Calculated properties

Calculations on the (11-20) surface of PdSe (P63/mmc) (3.8 Å film) with PBE yield a density of electronic states g(E) within roughly 0.2 eV on either side of the Fermi level of 0.991 states/eV per atom.
Calculations on a (11-20) film of TaN (about 7 Å thick, with W for the outermost Ta) with HSEsol (remark: doubtful: this k-mesh is coarse for a metal) yield a work function of 5.02 eV.